## beta-TaNO in P2₁/c, (010) face, 7.6 Å thick layer
r²SCAN+D3(BJ)-ATM results
E_vac − E_VBM: 3.2 eV

## Bi2Te2Se in R-3m, sheet, 2 layers
HSE06@PBE results
E_vac − E_VBM: 5.2 eV

## MgZnO2 in R3m, (11-20) surface, 6.5 Å film
HSE06 results
E_vac − E_VBM: 6.7 eV

## bismuth telluroiodide, silicon replacing bismuth in a sheet, 25% Si-doped, at an in-plane biaxial strain of +0.75%
HSE06 results
remark: doubtful
E_vac − E_VBM: 5.7 eV

## MoS2, Nb substituting for Mo in a sheet, 1 in 12
r²SCAN+D3(BJ)-ATM results
E_vac − E_VBM: 6.0 eV

## CdTe, (110) film, about 9 Å thick
HSE06@PBE results
E_vac − E_VBM: 5.7 eV

## monoclinic ordered Ge₀.₅Si₀.₅O₂ in P2₁, (001) face, 7.0 Å thick layer
PBEsol results
E_vac − E_VBM: 8.1 eV

## Hf₂ZrSeS₅, 2D form
PBEsol results
E_vac − E_VBM: 6.2 eV

## TiS3, sheet
HSE06 results
E_vac − E_VBM: 5.8 eV

## Cs2PtI6 in Fm-3m, (111) surface, 6.5 Å film
r2SCAN results
E_vac − E_VBM: 5.7 eV

## tetradymite-type Sb2SeTe2 in R-3m, sheet, 1 layer
r²SCAN+D3(BJ) results
E_vac − E_VBM: 5.0 eV

## rhombohedral GaAlO₃ in R3c, (112̄0) face, 7.3 Å thick layer
PBEsol+D3(BJ) results
E_vac − E_VBM: 7.1 eV